Computed values

TiSrO₃ (space group Imma)
functional: rSCAN
computed smallest valence-to-conduction band gap at the same k-point: 2.404 eV
experiment: TiSrO3 (cubic perovskite): smallest direct gap 3.75 eV (298 K, Gamma-Gamma)

ordered Sn₀.₂₅Ge₀.₅Si₀.₂₅O₂ (space group Pmmm)
functional: DFT-PBE
computed smallest valence-to-conduction band gap at the same k-point: 1.183 eV

ordered Ge₀.₂₅Si₀.₇₅O₂ (space group Immm), ε = -4.5% along [010], all other strain components zero
functional: DFT (LDA)
computed smallest valence-to-conduction band gap at the same k-point: 3.882 eV

cubic CsGeBr₃ (space group Pm-3m)
functional: DFT-PBE
computed smallest valence-to-conduction band gap at the same k-point: 0.773 eV

GaAl5P6 (space group Cm)
functional: GW (G0W0 from PBE)
computed smallest valence-to-conduction band gap at the same k-point: 2.888 eV

Y₂CsCAs (space group P4mm), (001) biaxial strain, ε = -0.5%
functional: HSE06@PBE
computed smallest valence-to-conduction band gap at the same k-point: 1.356 eV

ordered AlP₀.₅As₀.₅ (space group R3m), with the lattice vectors of Ga₂PAs
functional: B3LYP
computed smallest valence-to-conduction band gap at the same k-point: 3.582 eV

SnTi₂PbO₆ (space group P4/mmm)
functional: DFT-PBEsol
computed smallest valence-to-conduction band gap at the same k-point: 1.207 eV

ordered Hf₀.₇₅Zr₀.₂₅O₂ (space group P-4m2), (001) biaxial strain, ε = +2.4%
functional: GW (G0W0 from PBE)
computed smallest valence-to-conduction band gap at the same k-point: 5.553 eV

MgNaBO₃ (space group C2/c)
functional: r2SCAN+rVV10
computed smallest valence-to-conduction band gap at the same k-point: 4.680 eV

ordered Bi₂Se₁.₅S₁.₅, freestanding sheet
functional: HSE06@PBE
computed smallest valence-to-conduction band gap at the same k-point: 1.550 eV

ordered Mg₀.₂₅Zn₀.₇₅Se₀.₅Te₀.₅ (space group P3m1), (0001) biaxial strain, ε = +0.8%
functional: AM05
computed smallest valence-to-conduction band gap at the same k-point: 0.835 eV

MgCa₃F₈ (space group Cmmm), (010) biaxial strain, ε = -3%
functional: HSE06@PBE
computed smallest valence-to-conduction band gap at the same k-point: 8.986 eV

SnS2, sheet, +2% biaxial strain in its plane
functional: PBE+D3
computed smallest valence-to-conduction band gap at the same k-point: 1.893 eV

cubic BaTiO3 (space group Pm-3m)
functional: GW (G0W0 from PBE)
computed smallest valence-to-conduction band gap at the same k-point: 3.160 eV
experiment: band gap 3.41 eV (thermal gap from high-temperature equilibrium conductivity (above 600 C), conductivity minimum vs PO2)

ordered Hf₀.₅Ti₀.₅AsBr, freestanding sheet, under an in-plane biaxial strain of +1%
functional: DFT-HSE06
computed smallest valence-to-conduction band gap at the same k-point: 2.222 eV

Al₂GaYN₄ (space group P3m1), uniaxial strain ∥ [0001]: -1%
functional: HSEsol
computed smallest valence-to-conduction band gap at the same k-point: 3.535 eV

KI (space group Fm-3m), uniaxial strain ∥ [110]: -1%
functional: DFT-r2SCAN
computed smallest valence-to-conduction band gap at the same k-point: 4.612 eV
experiment: unstrained KI (Fm-3m): band gap 6.3 eV

ordered LiInSe₀.₅S₁.₅ (space group C2)
functional: PBE0
computed smallest valence-to-conduction band gap at the same k-point: 3.703 eV

Bi₂S₃, freestanding sheet
functional: PBE0@PBE
computed smallest valence-to-conduction band gap at the same k-point: 2.658 eV

AlScLa₂O₆ (space group P4/mmm)
functional: DFT-PBE
computed smallest valence-to-conduction band gap at the same k-point: 2.954 eV

Sc₂GeSiO₇ (space group Cm)
functional: DFT (LDA)
computed smallest valence-to-conduction band gap at the same k-point: 4.673 eV

1T-SnSe₂ (space group P-3m1), (0001) biaxial strain, ε = +1%
functional: GW (G0W0 from LDA)
computed smallest valence-to-conduction band gap at the same k-point: 0.930 eV
experiment: unstrained SnSe2 (CdI2 type, P-3m1): smallest direct gap 1.97 eV (single crystal, 77 K, allowed direct transitions, optical absorption edge)

tetragonal InTlSe₂ (space group I4/mcm)
functional: DFT (LDA)
computed smallest valence-to-conduction band gap at the same k-point: 0.210 eV
experiment: smallest direct gap 1.36 eV (TlSe type, single crystal, forbidden direct transition, extrapolated to zero pressure, optical absorption)

HfGeSi4O12 (space group C2)
functional: DFT-HSE06
computed smallest valence-to-conduction band gap at the same k-point: 6.585 eV

SnMg₂Se₂Te (space group P3m1), at 1.5 GPa
functional: vdW-DF2
computed smallest valence-to-conduction band gap at the same k-point: 1.092 eV

MgCl2 (space group P42/mnm)
functional: GW (G0W0 from LDA)
computed smallest valence-to-conduction band gap at the same k-point: 7.101 eV
experiment: MgCl2 (R-3m): band gap 9.2 eV

ordered ZnS₀.₇₅Se₀.₂₅ (space group P3m1)
functional: HSE06@PBE
computed smallest valence-to-conduction band gap at the same k-point: 2.934 eV

ordered Hf₀.₂₅Ti₀.₇₅O₂ (space group Cmmm)
functional: DFT-PBEsol
computed smallest valence-to-conduction band gap at the same k-point: 1.971 eV

GeSi₁₁ (space group Cm), (001) biaxial strain, ε = -1.6%
functional: HSE06@PBE
computed smallest valence-to-conduction band gap at the same k-point: 1.291 eV

ScLuO₃ (space group P3m1)
functional: mBJ
computed smallest valence-to-conduction band gap at the same k-point: 5.669 eV

NbYO₄ (space group P2/c), starting from the P2/c structure
functional: DFT-PBE
computed smallest valence-to-conduction band gap at the same k-point: 3.735 eV
experiment: NbYO4 (C2/c): optical gap 4.3 eV (luminescence excitation spectrum)